{"formula": "diamond cubic Si", "sg": "Fd-3m", "case": "N on Si's site, neutral, 1 unpaired electron, N relaxed off the site", "xc": "PBEsol (partly with r²SCAN force constants) + T-matrix", "remark": "not checked against measurements; leaves out scattering by the defect's spin or reorientation; from a small supercell, whose images affect the defect strongly; sensitive to a small gap between the defect's levels", "ν_res, lowest resonant scattering frequency of phonons, sharp or broad, from phase shifts [THz]": 3.4}
{"formula": "rhombohedral GaInO4Zn", "sg": "R3m", "case": "B-for-In substitution, ordered model, neutral, B relaxed off the site, like an interstitial beside a vacancy", "xc": "r²SCAN + T-matrix", "remark": "not checked against measurements; the real, disordered material conducts heat much less well", "ν_res, lowest resonant scattering frequency of phonons, sharp or broad, from phase shifts [THz]": 2.4}
{"formula": "zinc-blende GeSi", "sg": "F-43m", "case": "Be on Ge's site, ordered model, charge -2", "xc": "HSE06 (partly with r²SCAN force constants) + T-matrix", "remark": "not checked against measurements; from a small supercell, whose images affect the defect strongly; the real, disordered material conducts heat much less well", "ν_res, lowest resonant scattering frequency of phonons, sharp or broad, from phase shifts [THz]": 4.8}
{"formula": "alpha-Ga2O3", "case": "N-for-O substitution, charge +5, N relaxed off the site, like an interstitial beside a vacancy", "xc": "r²SCAN + T-matrix", "remark": "not checked against measurements; the defect's scattering is probably a little low; a charged defect's resonance can depend on the cell's size", "ν_res, lowest resonant scattering frequency of phonons, sharp or broad, from phase shifts [THz]": 2.8}
{"formula": "hexagonal GaN", "case": "W-for-Ga substitution, charge +1, 2 unpaired electrons", "xc": "HSE06 (partly with r²SCAN force constants) + T-matrix", "remark": "not checked against measurements; the defect's scattering is probably a little low; a charged defect's resonance can depend on the cell's size; leaves out scattering by the defect's spin or reorientation; from a small supercell, whose images affect the defect strongly", "ν_res, lowest resonant scattering frequency of phonons, sharp or broad, from phase shifts [THz]": 2.4}
{"formula": "tetragonal rutile O2Sn", "case": "As-for-Sn substitution, charge +1", "xc": "PBEsol (partly with r²SCAN force constants) + T-matrix", "remark": "not checked against measurements; the defect's scattering is probably a little low; a charged defect's resonance can depend on the cell's size", "ν_res, lowest resonant scattering frequency of phonons, sharp or broad, from phase shifts [THz]": 4.5}
{"formula": "zinc-blende CSi", "case": "Cd-for-Si substitution, charge +1, 3 unpaired electrons", "xc": "HSE06 (partly with r²SCAN force constants) + T-matrix", "remark": "not checked against measurements; the defect's scattering is probably a little low; a charged defect's resonance can depend on the cell's size; leaves out scattering by the defect's spin or reorientation; from a small supercell, whose images affect the defect strongly", "ν_res, lowest resonant scattering frequency of phonons, sharp or broad, from phase shifts [THz]": 3.8}
{"formula": "wurtzite AlN", "case": "Ga-for-Al substitution, neutral", "xc": "PBEsol (partly with r²SCAN force constants) + T-matrix", "remark": "not checked against measurements", "ν_res, lowest resonant scattering frequency of phonons, sharp or broad, from phase shifts [THz]": 5.7}
{"formula": "bixbyite In2O3", "sg": "Ia-3", "case": "C-for-In substitution, C2-symmetric In site, charge +1, C relaxed off the site, like an interstitial beside a vacancy", "xc": "HSE06 (partly with r²SCAN force constants) + T-matrix", "remark": "not checked against measurements; the defect's scattering is probably a little low; a charged defect's resonance can depend on the cell's size; rough, as an atom is too loosely held to be harmonic", "ν_res, lowest resonant scattering frequency of phonons, sharp or broad, from phase shifts [THz]": 2.3}
{"formula": "C", "sg": "Fd-3m", "case": "interstitial Fe, charge -1, 1 unpaired electron", "xc": "r²SCAN + T-matrix", "remark": "not checked against measurements; leaves out scattering by the defect's spin or reorientation; rough, as its spin state depends on the k-points", "ν_res, lowest resonant scattering frequency of phonons, sharp or broad, from phase shifts [THz]": 4.1}
{"formula": "monoclinic HfO2", "sg": "P21/c", "case": "Be-for-Hf substitution, charge -2, Be relaxed off the site, like an interstitial beside a vacancy", "xc": "HSE06 (partly with r²SCAN force constants) + T-matrix", "remark": "not checked against measurements; the defect's scattering is probably a little low; a charged defect's resonance can depend on the cell's size; the host's anharmonic force constants fit less well than usual", "ν_res, lowest resonant scattering frequency of phonons, sharp or broad, from phase shifts [THz]": 4.4}
{"formula": "cubic AsB", "sg": "F-43m", "case": "Mo at an interstitial site, neutral", "xc": "HSE06 (partly with r²SCAN force constants) + T-matrix", "remark": "not checked against measurements; from a small supercell, whose images affect the defect strongly", "ν_res, lowest resonant scattering frequency of phonons, sharp or broad, from phase shifts [THz]": 3.0}
{"formula": "c-BN", "case": "Y-for-B substitution, neutral", "xc": "r²SCAN + T-matrix", "remark": "not checked against measurements", "ν_res, lowest resonant scattering frequency of phonons, sharp or broad, from phase shifts [THz]": 4.5}